amorphous Ga2O3, O atom (bonded to 3 Ga; 2.55 Å from the defect) at an O vacancy (charge +2; the missing O was bonded to 4 Ga; nearest metals Ga at 1.9 Å, Ga at 2.1 Å, Ga at 2.4 Å, Ga at 2.6 Å and Ga at 3.1 Å); r2SCAN meta-GGA (remark: such values missed their lab check; a learned potential made the glass); electric quadrupole coupling constant C_Q of the O-17 nucleus 6.53 MHz; η (EFG) 0.37
InGaZnO4 (amorphous), O atom (bonded to 1 In, 1 Ga and 1 Zn; 2.55 Å from the defect) at an O vacancy holding one H (charge -1; as H on metal; the missing O was bonded to 1 In and 2 Zn; nearest metals Zn at 1.9 Å, In at 2.2 Å, Zn at 2.4 Å, Ga at 3.0 Å and Zn at 3.5 Å); LAK on r2SCAN geometries (remark: such values missed their lab check; a learned potential made the glass; metals trap two of the electrons, and in HSE06 such forms are almost never as stable as charge +1); electric quadrupole coupling constant C_Q of the O-17 nucleus 5.23 MHz
amorphous oxide with a metal composition of In:Ga:Zn = 2:1:3, O atom (bonded to 1 In, 1 Ga and 2 Zn; 2.80 Å from the defect) at interstitial H (charge -1; as H on metal; nearest metals Zn at 1.6 Å, Zn at 1.9 Å, Zn at 2.8 Å, Zn at 3.0 Å and In at 3.1 Å); r2SCAN meta-GGA (remark: such values missed their lab check; a learned potential made the glass; the structure isn't a minimum in HSE06; usually not the lowest form at this charge; the sign means little, as η is near 1); electric quadrupole coupling constant C_Q of the O-17 nucleus 2.71 MHz; η (EFG) 0.99
amorphous oxide with a metal composition of In:Ga:Zn = 3:1:2, O atom (bonded to 2 In and 2 Ga; 3.38 Å from the defect) at an O vacancy (charge 0; the missing O was bonded to 1 In, 1 Ga and 2 Zn; nearest metals In at 1.4 Å, Zn at 1.8 Å, Zn at 2.6 Å, Ga at 3.0 Å and Ga at 3.6 Å); LAK on r2SCAN geometries (remark: such values missed their lab check; a learned potential made the glass); electric quadrupole coupling constant C_Q of the O-17 nucleus -3.76 MHz